Q: What does HSE give for the (110) facet of Ag$_3$Cu$_2$ (space group P4mm) (4.0-Å-thick slab) (remark: doubtful)?
A: The density of states N(E) averaged over approximately E$_F$ ± 0.2 eV is 0.210 states/eV per atom.

Task: estimate the GAM result for the (001) facet of WPt$_{12}$ (space group Im-3) (3.7-Å-thick slab).
Answer: density of states N(E) averaged over approximately E$_F$ ± 0.2 eV 1.716 states/eV per atom